r2SCAN on r2SCAN+rVV10 geometries gives one N2 molecule in SiOₓ glass (x = 1.5, simulated as Si$_{44}$O$_{66}$) (remark: not checked against measurements; the glass is a bond-switching model; in some cells the top is approximate, as no saddle converged, or a lower site may be missing) a median E$_a$ for diffusion (highest transition state on the easiest route through the glass vs. the most stable site, n = 5 cells) of 1.25 eV. r2SCAN meta-GGA predicts that a substrate-free layer, 1.18 nm thick, parallel to the (111) plane of Mo (space group Im$\bar{3}$m, #229) (13 atomic layers thick, top surface covered by an ordered hydrogen overlayer at 5.8 atoms nm⁻², T = 300 K, current ∥ [10$\bar{1}$], from atomic-sphere projections) has a ballistic conductance projected onto the H adsorbate, normalized to the total of 0.2 %, a ballistic conductance projected onto layer 1 from the top, normalized to the total of 11.0 %, a ballistic conductance projected onto layer 2 from the top, normalized to the total of 5.7 %, a ballistic conductance projected onto layer 3 from the top, normalized to the total of 8.6 %, a ballistic conductance projected onto layer 4 from the top, normalized to the total of 5.7 % and a ballistic conductance projected onto layer 5 from the top, normalized to the total of 7.6 %.